Simulation summary

DFT-PBEsol predicts that tetragonal P42/nmc Hf0.5Zr0.5O2 with Ca substituting 6.25% of the cation sites and charge-compensating vacancies on 3.12% of the O sites (in-plane lattice fixed to the polar phase's (001) plane at -2% biaxial strain, most stable orientation of this phase, one Hf15Zr15Ca2O62 special quasirandom structure) (remark: the same calculation in r2SCAN+rVV10 missed its lab check; the tetragonal cell is distorted, and is tetragonal only on average) has a film energy relative to the polar orthorhombic phase (Pca2_1) film of -22.2 meV per formula unit.